First-principles data

NH-covered Al-terminated Ni2Al3(10-11), A = 1.21 nm² / rev-vdW-DF2 (remark: the surface itself rearranges; lies above a mixture of thinner and denser layers in rev-vdW-DF2) / work function (11.6 per nm²): 2.53 eV / mean Bader charge per adsorbate (11.6 per nm²): -1.59 e